bond scission in Ta(CH₃)₃(NH₂)Cl₂* to give Ta(CH₃)₃Cl₂* and NH₂* on the N-terminated ε-TaN(101̄1) slab was studied in rev-vdW-DF2 (remark: this method puts whole depositions too far uphill; a bond is so stretched that an adsorbate may be little more than its pieces; a pose with a barely broken bond is lower), where its reaction energy (each species adsorbed separately) equals -1.76 eV.
S on a lattice site adjacent to N on a lattice site (S_C–N_C) in carbon (C) in Fd3̄m (charge 0, spin 1/2, about Cs symmetry, nucleus: N with 3 C at 1.44 to 1.45 Å, part of the defect, 2.13 Å from the atom with the most spin) was studied in PBEsol on HSE06 geometries (remark: this charge is never the stable one), where its isotropic ¹⁴N hyperfine coupling a equals 0.03 MHz, its axial ¹⁴N hyperfine coupling b (A∥ = a + 2b) equals 0.54 MHz, its quadrupole coupling eQVzz/h of ¹⁴N equals -7.84 MHz and its net spin on the atom (in its Voronoi cell) equals 0.015 electrons.
The Ru_Ir–O_Ir pair (with O off-center) in iridium (Ir) in Fm3̄m (108-site supercell, 4.56 Å apart, on lattice sites 3.85 Å apart, sharing no host neighbours, O beside 3 Ir) was studied in r²SCAN, where its shortest O-Ir distance equals 2.00 Å and its displacement of O off the lattice site equals 1.11 Å.
Within rev-vdW-DF2, the band of the skeletal bend at SiH2 bonded to N and O (mixed with the skeletal bend at C bonded to three C and N; rock of CH3 bonded to C; one mode per cell) at the reacting site before the step O-H* + O-SiH2(NHtBu)* → (O)2SiH2* + tBuNH2 (earlier: SiH2(NHtBu)2 binds at O-H and loses NHtBu as tBuNH2) on amorphous InGaZnO₄ with a surface OH density of 6.9 nm⁻² (1.2 nm² cell) (remark: such values missed their lab check in r2SCAN+rVV10; one small patch, and a learned potential made the glass) is found to have a harmonic wavenumber of 495 cm-1.
Within r²SCAN, copper dialuminide (CuAl₂) in I4/mcm (C16 structure, in shear on (011) along [11-1], other stresses relaxed) is found to have a true shear stress (at 1.4% shear strain) of 0.72 GPa, a true shear stress (at 3.5% shear strain) of 1.67 GPa, a true shear stress (at 5.2% shear strain) of 2.27 GPa, a true shear stress (at 6.1% shear strain) of 2.42 GPa, a true shear stress (at 7% shear strain) of 2.53 GPa and a true shear stress (at 10.5% shear strain) of 4.17 GPa.
interstitial O near the interface of amorphous Al2O3 on amorphous InGa3Zn2O8 (0.2 Å into the amorphous Al2O3 from interface 1, bonded to 1 Ga + 1 O at charge +1, bonded to 2 Ga + 1 Zn at charge -2) was studied in r²SCAN (remark: one site in one model; shallow levels aren't counted; its depth differs with its charge), where its stable charge with the Fermi level at the VBM of amorphous InGa3Zn2O8 equals 1 e and its stable charge with the Fermi level at the CBM of amorphous InGa3Zn2O8 equals -2 e.
Within RPBE//rev-vdW-DF2, CH₃C(CH₃)CH₃* → CH₃C(CH₂)CH₃* + H* on N-precovered, Si-terminated tetragonal WSi₂(112) (7.2 N/nm²) (1.24 nm² cell) (remark: not checked against measurements; the surface itself rearranges) is found to have a reaction energy (each species adsorbed separately) of 0.47 eV.
Within LAK on r2SCAN geometries, an O atom (bonded to 3 In and 1 Ga; 3.78 Å from the defect) at an O vacancy with one H 3.6 Å away (charge -1; as H on metal; the missing O was bonded to 2 In and 1 Zn; the metals nearest to the vacant site are In at 1.6 Å, In at 2.1 Å, In at 2.2 Å, Zn at 2.6 Å and Zn at 3.1 Å) in a-In–Ga–Zn–O with cation ratio In:Ga:Zn = 3:1:1 (remark: such values missed their lab check; a learned potential made the glass; it may ionize in a larger cell; metals trap two of the electrons, and in HSE06 such forms are almost never as stable as charge +1; the sign means little, as η is near 1) is found to have a quadrupole coupling C_Q of ¹⁷O of -2.35 MHz.
A kink in the [11̄1]-directed step bounding the (110) terrace of ruthenium monoaluminide (RuAl) in Pm3̄m (unreconstructed, from the vicinal (6 5 -2) and (10 7 -2) surfaces with kinks 8.6 and 12.0 Å apart and terraces 8.0 and 8.9 Å wide, mean of its four sorts of kink) was studied in LDA on rescaled PBEsol geometries (remark: the same calculation in r2SCAN+rVV10 missed its lab check; not converged with the slab's thickness or the k-mesh; negative in at least one functional, perhaps from numerical error or the kinks' interaction; may include a rearrangement that the flat terrace's cell can't make), where its kink formation energy equals 243 meV.
Within RPBE, a single Mg adatom at an A step (with a square microfacet) of Al(111) is found to have an energy at the step's foot relative to the terrace of -0.623 eV.
An ordered monolayer of the amine C12H27N (R-NH2 → RNH2*, R = dodecyl) on adsorbate-free Ni(111) surface (3.85 molecules per nm², 1 per cell) was studied in optB88-vdW on rev-vdW-DF2 geometries (remark: this kind of calculation missed its lab check; such changes were mostly too negative; noisy by about 0.05 eV), where its change in work function on coating equals -2.69 eV.
The band of the skeletal bend at Zr bonded to six O (mixed with the skeletal bend at Zr bonded to seven O; symmetric Hf-O stretch of O bonded to Hf and two Zr; one mode per cell) at the reacting site after the step O-H* + HfCl4 → O-HfCl3* + HCl on hydroxylated m-ZrO₂(001) surface at a bridging OH coverage of 7.5 nm⁻² (1.1 nm² cell) was studied in GGA-PBEsol (remark: such values missed their lab check in r2SCAN+rVV10; the product may have lower forms), where its harmonic wavenumber equals 603 cm-1.